Simulation summary

F trapped at a vacancy of Ti in AlTiN2 (I4_1/amd) (F next to 2 Ti and 5 N and 1 Al, one Al atom moved from its own site to a site of Ti) was studied in PBEsol on rescaled r2SCAN geometries (remark: not checked against measurements; the lone vacancy reconstructs, with one Al atom moved from its own site to a site of Ti), where its binding energy of interstitial fluorine to the vacancy excluding ZPE (positive for attraction) equals 1.30 eV and its trapping energy of interstitial fluorine at the vacancy (positive if trapping is favourable, including r2SCAN zero-point energy) equals 1.29 eV.

Within RPBE on rescaled r2SCAN geometries, F trapped at a vacancy of Mo in Mo3Si (Pm-3n) (fluorine with 3 Mo and 3 Si in its coordination shell) (remark: not checked against measurements) is found to have a binding energy of interstitial fluorine to the vacancy excluding ZPE (positive for attraction) of 3.24 eV and a trapping energy of interstitial fluorine at the vacancy (positive if trapping is favourable, including r2SCAN zero-point energy) of 3.27 eV.

F trapped at a vacancy of Nb in NbAl3 (I4/mmm) (F next to 2 Al) was studied in PBEsol on rescaled r2SCAN geometries (remark: not checked against measurements), where its binding energy of interstitial fluorine to the vacancy excluding ZPE (positive for attraction) equals 2.40 eV and its trapping energy of interstitial fluorine at the vacancy (positive if trapping is favourable, including r2SCAN zero-point energy) equals 2.42 eV.

Within r2SCAN meta-GGA, F trapped at a vacancy in Cu (Fm-3m) (F in 12-fold Cu coordination) (remark: not checked against measurements) is found to have a binding energy of interstitial fluorine to the vacancy excluding ZPE (positive for attraction) of 2.08 eV.

F trapped at a vacancy in Rh (Fm-3m) (F in 9-fold Rh coordination) was studied in PBEsol on rescaled r2SCAN geometries (remark: not checked against measurements), where its binding energy of interstitial fluorine to the vacancy excluding ZPE (positive for attraction) equals 3.64 eV and its trapping energy of interstitial fluorine at the vacancy (positive if trapping is favourable, including r2SCAN zero-point energy) equals 3.70 eV.

F trapped at a vacancy of Ti in TiAl3 (I4/mmm) (F next to 3 Al) was studied in PBEsol on rescaled r2SCAN geometries (remark: not checked against measurements), where its binding energy of interstitial fluorine to the vacancy excluding ZPE (positive for attraction) equals 1.63 eV and its trapping energy of interstitial fluorine at the vacancy (positive if trapping is favourable, including r2SCAN zero-point energy) equals 1.65 eV.

Within r2SCAN meta-GGA, F trapped at a vacancy of Al in Mo3Al (Pm-3n) (F next to 5 Mo) (remark: not checked against measurements) is found to have a binding energy of interstitial fluorine to the vacancy excluding ZPE (positive for attraction) of 2.59 eV and an interstitial F–vacancy binding energy including zero-point energy (positive = attractive) of 2.62 eV.

Within RPBE on rescaled r2SCAN geometries, F trapped at a vacancy in Ru (P6_3/mmc) (F in 3-fold Ru coordination) (remark: not checked against measurements) is found to have a binding energy of interstitial fluorine to the vacancy excluding ZPE (positive for attraction) of 4.17 eV and a trapping energy of interstitial fluorine at the vacancy (positive if trapping is favourable, including r2SCAN zero-point energy) of 4.22 eV.

Within RPBE on rescaled r2SCAN geometries, F trapped at a vacancy of Si in RuSi (Pm-3m) (fluorine with 8 Ru and 6 Si in its coordination shell) (remark: not checked against measurements) is found to have a binding energy of interstitial fluorine to the vacancy excluding ZPE (positive for attraction) of 2.77 eV and a trapping energy of interstitial fluorine at the vacancy (positive if trapping is favourable, including r2SCAN zero-point energy) of 2.81 eV.

Within r2SCAN meta-GGA, F trapped at a vacancy of Si in Ni3Si (Pm-3m) (F in 12-fold Ni coordination) (remark: not checked against measurements; it has a very soft mode at the vacancy, so its vibrations are rough) is found to have an interstitial F–vacancy binding energy including zero-point energy (positive = attractive) of 3.00 eV.

F trapped at a vacancy of Al in NiAl (Pm-3m) (F next to 2 Al, one Ni atom moved from its own site to a site of Al) was studied in r2SCAN+rVV10 on rescaled r2SCAN geometries (remark: not checked against measurements; the lone vacancy reconstructs, with one Ni atom moved from its own site to a site of Al), where its binding energy of interstitial fluorine to the vacancy excluding ZPE (positive for attraction) equals 2.02 eV and its trapping energy of interstitial fluorine at the vacancy (positive if trapping is favourable, including r2SCAN zero-point energy) equals 2.04 eV.

F trapped at a vacancy of Al in Ru2Al3 (I4/mmm) (the lowest of the inequivalent Al sites, F next to 4 Al and 1 Ru) was studied in PBEsol on rescaled r2SCAN geometries (remark: not checked against measurements), where its binding energy of interstitial fluorine to the vacancy excluding ZPE (positive for attraction) equals 1.74 eV and its trapping energy of interstitial fluorine at the vacancy (positive if trapping is favourable, including r2SCAN zero-point energy) equals 1.76 eV.

F trapped at a vacancy of Al in Al2Au (Fm-3m) (F in 1-fold Al coordination) was studied in r2SCAN meta-GGA (remark: not checked against measurements), where its binding energy of interstitial fluorine to the vacancy excluding ZPE (positive for attraction) equals 0.82 eV.